Calculated properties

We ran r²SCAN on a (001) slab of Sr2Zn3O5 [Immm, No. 71] and found that its surface energy is 1.04 J/m2.
When the (211) surface of Co2FeSi [Fm-3m] is calculated with r²SCAN, the surface energy is 2.66 J/m2.
When the (10-10) surface of ScPdGe [P-62m] is calculated with r²SCAN, the surface energy is 1.64 J/m2.
When a (001) slab of yttrium pyrogermanate (Y2Ge2O7) [P-1, No. 2] is calculated with r²SCAN, the surface energy is 0.72 J/m2.
When a (111) slab of Mo7Tc [Im-3m, No. 229] is calculated with r²SCAN, the surface energy is 3.13 J/m2.
We ran r²SCAN on a (001) slab of Ba3In2O6 [I4/mmm, No. 139] and found that its surface energy is 0.67 J/m2.
We ran r²SCAN on a (0001) slab of Li3LuO3 [R-3, No. 148] and found that its surface energy is 0.72 J/m2.
When a (10-10) slab of NiAs-type palladium monotelluride is calculated with r²SCAN, the surface energy is 0.47 J/m2.
We ran r²SCAN+rVV10 on a (102) slab of Y2Ga [Pnma, No. 62] and found that its surface energy is 1.29 J/m2.
When the (150) surface of AgZnGaTe3 [C2221] is calculated with r²SCAN+rVV10, the surface energy is 0.49 J/m2.
When a (103) slab of NaZnSb2 [Pmmn, No. 59] is calculated with r²SCAN+rVV10, the surface energy is 0.46 J/m2.
We ran r²SCAN+rVV10 on the (010) surface of RaMnS2 [Cmcm] (no spin) and found that its surface energy is 0.73 J/m2.